r2SCAN gives a (310)-oriented In$_{5}$Ti$_{2}$ surface (space group P4/mbm) (In-terminated, with Ti beneath) a local magnetic moment of the topmost Ti atoms of 1.26 μ_B.

r2SCAN predicts that a (110)-oriented B20 GeRu surface (Ge-terminated, with GeRu beneath, from the bulk band edges) has an electron affinity of 4.84 eV.

r2SCAN gives a (001)-oriented CdK$_{2}$Pb surface (space group Cmcm) (Cd-terminated, with K$_{2}$Pb beneath, from the bulk band edges) an ionization potential (IP) of 3.26 eV.

r2SCAN with HSE06 band edges gives substitutional Mo on the vanadium site (Mo$_{\mathrm{V}}$) in CaO$_{8}$V$_{2}$Zr (space group I-4m2) (crystallographic site 2b, atomic coordinates (0, 0, 0.5)) (remark: further charges may be stable) a number of unpaired electrons (q = +1) of 0.00 and a number of unpaired electrons (q = 0) of 1.

r2SCAN+rVV10 gives a (010)-oriented AgGaSeTe surface (space group Cc) (GaSe-terminated, with AgTe beneath, from the bulk band edges) an electron affinity of 4.60 eV.

r2SCAN+rVV10 gives a (01-18)-oriented Bi$_{2}$Ge$_{3}$Te$_{6}$ surface (space group R3m) (Ge-terminated, with Te beneath) a workfunction of 4.59 eV.

r2SCAN+rVV10 gives the (112) surface of BiOS (space group I4/mmm) (ending in Bi over S, from the bulk band edges) an electron affinity of 3.98 eV.

HSE06 predicts that BrCdClO$_{2}$Pb$_{2}$ (space group Cm) has a calculated E$_{g}$ (monolayer) of 4.04 eV.

r2SCAN+rVV10 with HSE06 band edges gives a Te interstitial (Te$_{\mathrm{i}}$) in SeTeZn$_{2}$ (space group Cm) a (+/2+) defect level above the top of the valence band of 0.36 eV, a (+/2+) defect level below the bottom of the conduction band of 1.74 eV, a (0/+) defect level above the top of the valence band of 0.41 eV and a (0/+) defect level below the bottom of the conduction band of 1.69 eV.

r2SCAN gives a (001)-oriented AsPU surface (space group P4/nmm) (P-terminated, with U beneath) a local magnetic moment of the topmost U atoms of 1.94 μ_B.

r2SCAN gives a self-trapped hole in BaGa4O7 (space group Pmn21) a polaron stabilization energy of 0.92 eV, an E$_{t}$ − E$_{v}$ of 2.14 eV, a structural distortion energy ΔE$_{dist}$ of 1.22 eV and an activation energy for hopping of 0.41 eV.

HSE06 predicts that Ge vacancy in Sr3GeO (space group Pnma) (remark: further charges may be stable) has a (+/2+) defect level above the top of the valence band of 0.71 eV, a (+/2+) defect level below the bottom of the conduction band of 0.02 eV, a (0/+) defect level above the top of the valence band of 0.73 eV and a (0/+) defect level below the bottom of the conduction band of 0.00 eV.

r2SCAN with HSE06 band edges predicts that a Zn monovacancy (V$_{\mathrm{Zn}}$) in Al$_{10}$O$_{16}$Zn (space group R3m) (defect formation energy minimized over growth conditions) has a charge-state +4 formation energy (E$_{F}$ at the VB maximum) of 2.08 eV, a charge-state +2 formation energy (E$_{F}$ at the VB maximum) of 2.42 eV, a charge-state -1 formation energy (E$_{F}$ at the VB maximum) of 5.41 eV and a charge-state -2 formation energy (E$_{F}$ at the VB maximum) of 8.08 eV.

r2SCAN predicts that a (100)-oriented O$_{8}$Sr$_{6}$Ti surface (space group Fm-3m) (Sr$_{2}$TiO$_{4}$-terminated, with O beneath, from the bulk band edges) has an electron affinity of 0.65 eV.

HSE06 gives a vacancy of O next to interstitial H in HfZrO4 (space group Pc) (an ordered alloy) an E$_{bind}$ (positive means attraction) for Fermi level at the host's own trapped hole's level of -0.13 eV and an E$_{bind}$ (positive means attraction) for Fermi level at the conduction band minimum of 0.57 eV.

HSE06 predicts that the (21-30) surface of CdS (space group P63mc) (ending in half a plane of CdS over CdS, from the bulk band edges) has an ionization potential (IP) of 6.70 eV. Experimentally, CdS (phase not stated) has an ionisation energy of 7.26 eV (photothreshold).

r2SCAN gives a (11-23)-oriented Ir$_{3}$LaSi$_{7}$ surface (space group R-3c) (Si-terminated, with 2 Si beneath, from the bulk band edges) an ionization potential (IP) of 4.40 eV.

HSE06 gives C on P's site in CuSi2P3 (space group Cc) (site 4a at 0.12 0.25 0.88) a (-/0) defect level above the top of the valence band of 0.05 eV and a (-/0) defect level below the bottom of the conduction band of 0.93 eV.

r2SCAN+rVV10 with HSE06 band edges predicts that a Bi monovacancy (V$_{\mathrm{Bi}}$) in skippenite (Bi$_{2}$Se$_{2}$Te) (remark: further charges may be stable) has a (3-/+) defect level above the top of the valence band of 0.39 eV and a (3-/+) defect level below the bottom of the conduction band of 0.80 eV.

r2SCAN with HSE06 band edges gives N vacancy in CaMg3SiN4 (space group I41/a) (site 16f at 0.1 0.42 0.45) (remark: further charges may be stable) a number of unpaired electrons (q = +3) of 0.00, a number of unpaired electrons (q = +2) of 1, a number of unpaired electrons (q = +1) of 0.00 and a number of unpaired electrons (q = 0) of 1.

HSE06 gives an Ag interstitial (Ag$_{\mathrm{i}}$) in AgI$_{3}$O$_{8}$ (space group Pnc2) a (-/+) defect level above the top of the valence band of 2.10 eV and a (-/+) defect level below the bottom of the conduction band of 1.63 eV.

HSE06 predicts that substitutional Ge on the As site (Ge$_{\mathrm{As}}$) in lithium hexafluoroarsenate(V) (space group R-3) (remark: further charges may be stable) has a (-/0) defect level above the top of the valence band of 1.97 eV and a (-/0) defect level below the bottom of the conduction band of 6.41 eV.

r2SCAN+rVV10 with HSE06 band edges gives H in an interstitial position (H$_{\mathrm{i}}$) in Cd$_{5}$S$_{4}$Te (space group I-4m2) (defect formation energy minimized over growth conditions) a charge-state +1 formation energy (E$_{F}$ at the VB maximum) of 0.75 eV and a charge-state -1 formation energy (E$_{F}$ at the VB maximum) of 3.13 eV.

r2SCAN with HSE06 band edges predicts that an O monovacancy (V$_{\mathrm{O}}$) in LiNbO3-type zinc metatitanate (space group R3c) has a number of unpaired electrons (q = +2) of 0.00, a number of unpaired electrons (q = 0) of 0.00 and a number of unpaired electrons (q = -1) of 1.

r2SCAN predicts that a (01-12)-oriented Al$_{2}$Ca$_{3}$Pt$_{7}$ surface (space group R-3m) (Pt$_{2}$Al-terminated, with Ca beneath) has a workfunction of 3.96 eV.

r2SCAN with HSE06 band edges gives Bi on Ir's site in BiGaIr2S6 (space group P21/m) (site 2e at 0.46 0.25 0.35, in the growth that favours it most) (remark: further charges may be stable) a charge-state +2 formation energy (E$_{F}$ at the VB maximum) of 0.43 eV, a charge-state +1 formation energy (E$_{F}$ at the VB maximum) of 0.80 eV and a charge-state 0 formation energy (E$_{F}$ at the VB maximum) of 1.44 eV.

r2SCAN predicts that Al and Ni on each other's sites in δ-Ni2Al3 (space group P-3m1) (charge: 0) has a formation energy of a pair of neighbouring anti-site defects of 2.57 eV.

HSE06 predicts that the (100) surface of CaTaO2N (space group Pmc21) (ending in CaO over O, from the bulk band edges) has an electron affinity of 0.85 eV.

r2SCAN gives a self-trapped electron polaron in CdMg$_{6}$O$_{8}$Zn (space group P4/mmm) (remark: no self-trapped carrier was found) a polaron stabilization energy of 0.00 eV.

r2SCAN gives a (010)-oriented AsCdGeP surface (space group Cc) (CdAs-terminated, with Ge beneath) a shift of the outer Cd atoms toward the vacuum, relative to the slab midplane of -0.41 angstrom and a shift of the outer As atoms toward the vacuum, relative to the slab midplane of 0.38 angstrom.

r2SCAN with HSE06 band edges gives substitutional Li on the Ca site (Li$_{\mathrm{Ca}}$) in CaO$_{8}$TeZr$_{2}$ (space group Cmmm) (defect formation energy minimized over growth conditions) a midgap formation energy of 0.53 eV.

r2SCAN+rVV10 with HSE06 band edges gives substitutional F on the S site (F$_{\mathrm{S}}$) in AsS$_{2}$Sb$_{2}$ (space group C2/m) (Wyckoff site 4i, x = 0.4, y = 0, z = 0.07) (remark: further charges may be stable) a (0/+) defect level above the top of the valence band of 0.64 eV and a (0/+) defect level below the bottom of the conduction band of 0.00 eV.